DFT results

SiO₂/Si(110) stack (structure 2), Si atom (bonded to 4 O at 1.61 to 1.63 Å; 0.4 Å into the amorphous SiO2 from the interface) in a stack; r2SCAN ΔSCF on HSE06 geometries (remark: atoms' shifts narrowly missed their lab check; one small model of the interface; the frozen core made Si's shifts 12% too large in test molecules; includes this model's interface dipole); Si 2p binding energy shift relative to the average inside the Si layer: 3.75 eV
diamond cubic Si in Fd-3m, C on Si's site next to interstitial Ni, charge 0, atom: Si with 1 C at 2.00 Å, 1 Ni at 2.26 Å and 3 Si at 2.39 to 2.49 Å, 2.0 Å from the defect; PBEsol ΔSCF on r2SCAN geometries (remark: such values missed their lab check; one k-point can split like atoms by about 0.3 eV; the frozen core may make Si's shifts 10 to 20% too large); Si 2p XPS chemical shift relative to the defect-free host: 0.57 eV